Computed values

## O out-diffusion at Si-terminated IrSi(011), axis convention b < a < c, the least-bound O of an adlayer with θ(O) = 5.1 nm⁻² (4 per cell), other O atoms remaining on the surface, hop from the preferred site 2.15–4.3 Å deep to the preferred site 0–2.15 Å deep
RPBE on rescaled rev-vdW-DF2 geometries results
remark: not checked against measurements; the layer reconstructs the surface, and other reconstructions may be lower; a whole plane shifted sideways, so it may depend on the slab's size; metastable, as a structure with another adatom moved lies lower; the saddle leads to a state with a displaced host atom; the saddle leads to a state with another adatom moved; not the effective barrier, as the route passes a lower minimum that would trap the atom
saddle-point energy relative to the initial site, ZPE not included: 0.69 eV

## O in-diffusion at Rh(211) (stepped surface), oxygen at 1.4 atoms per nm², moving from its lowest energy minimum at depths up to 2.15 Å to its lowest at depths of 2.15 to 4.3 Å
BEEF-vdW on rescaled rev-vdW-DF2 geometries results
remark: not checked against measurements; not the effective barrier, as the route passes a lower minimum that would trap the atom
saddle-point energy relative to the initial site, ZPE not included: 2.05 eV

## near-surface diffusion of atomic C into the Ru(10-11) slab, carbon at 1.5 atoms per nm², moving from its lowest energy minimum at depths up to 2.15 Å to its lowest at depths of 2.15 to 4.3 Å
r²SCAN+rVV10 on rescaled rev-vdW-DF2 geometries results
remark: not checked against measurements; not the effective barrier, as the route passes a lower minimum that would trap the atom
saddle-point energy relative to the initial site, ZPE not included: 2.12 eV

## outward diffusion of Cl at the Si-terminated hexagonal MoSi2(10-11) surface, 1.4 Cl atoms/nm², from its most stable site up to 2.15 Å deep to that on the surface
rev-vdW-DF2 results
remark: not checked against measurements; metastable, as a structure with a displaced host atom lies over 1 eV lower; a lower route may have been missed; the saddle leads to a state with a displaced host atom; not the effective barrier, as the route passes a lower minimum that would trap the atom
saddle-point energy relative to the initial site, ZPE not included: 0.20 eV

## inward migration of O at the C54-TiSi2(111) surface with Si termination, axes a < b < c, the most weakly bound atom of an adsorbed layer of 4.4 O atoms/nm² (3 per cell), with the others left on the surface, from its most stable site up to 2.15 Å deep to that 2.15 to 4.3 Å deep
rev-vdW-DF2 results
remark: not checked against measurements; the clean surface is partly reconstructed; metastable, as a structure with a displaced host atom lies lower; not the effective barrier, as the route passes a lower minimum that would trap the atom
saddle-point energy relative to the initial site, ZPE not included: 1.33 eV

## O migration toward the Co/Si-terminated (110) face of CoSi2 from just beneath it, oxygen overlayer of 9.9 atoms/nm² (8 per cell), most loosely bound atom migrating from its most stable interstitial site in the top 2.15 Å to its most stable adsorption site, others left adsorbed
BEEF-vdW on rescaled rev-vdW-DF2 geometries results
remark: not checked against measurements; metastable, as a structure with a displaced host atom lies lower; a lower minimum on the inner side makes the barrier from there higher; the saddle leads to a state with a displaced host atom; not the effective barrier, as the route passes a lower minimum that would trap the atom
saddle-point energy relative to the initial site, ZPE not included: 0.90 eV